Hg at the Σ7 (321)[-111] symmetric tilt grain boundary in fcc Al, most stable site, one solute atom per 1.19 nm²
functional: r2SCAN meta-GGA
shortest Hg-Al distance from the solute: 2.64 Å
Bader charge of the Hg solute: -1.97 e
Voronoi volume of the Hg solute: 17.6 Å³